DFT results

At the PBEsol level, Cu randomly substituted for Ti in cubic titanium nitride (TiN) in Fm-3m, No. 225 (c = 2.9/100 per lattice site, or 6% relative to Ti sites only) shows a shortest Cu–Cu distance of 2.58 Å, a d<sub>min</sub>(Cu–Ti) of 2.74 Å, a d<sub>min</sub>(Cu–N) of 1.99 Å, a shortest Ti–Ti distance of 2.88 Å, a d<sub>min</sub>(Ti–N) of 2.03 Å and a shortest N–N distance of 2.83 Å.